Simulation summary

bare Si(100), with buckled dimers (p(2×2)), one impact of a neutral 75 eV Ar atom, incident along the normal, on a line that passes 1.79 Å from Si at the top and 0.84 Å from Si 1.4 Å below the top, slab at 0 K
functional: r2SCAN molecular dynamics
remark: not checked against measurements; the slab is thin for this impact; one trajectory, not a mean
Ar kinetic energy after reflection: 2.28 eV
ratio of outgoing to incoming kinetic energy for scattered argon: 3.0 %
angle between the outgoing direction of the reflected Ar and the surface normal: 10 °
deflection angle of the reflected Ar from its incoming direction: 170 °

α-cristobalite SiO2(101) with 4.9 F per nm², one impact of a neutral 50 eV Ar atom, incident along the normal, on a line that passes 0.67 Å from F 0.9 Å above the top and 1.21 Å from Si 0.6 Å below the top, slab at 0 K
functional: r2SCAN molecular dynamics
remark: not checked against measurements; one trajectory, not a mean
Ar kinetic energy after reflection: 2.75 eV
ratio of outgoing to incoming kinetic energy for scattered argon: 5.5 %
angle between the outgoing direction of the reflected Ar and the surface normal: 10 °
deflection angle of the reflected Ar from its incoming direction: 170 °